DFT results

formula & symmetry & functional & cell volume per atom [Å³ per atom] \\
\hline
ordered HgS$_{0.6}$Se$_{0.4}$ & R3m, rhombohedral & DFT-PBE & 29 \\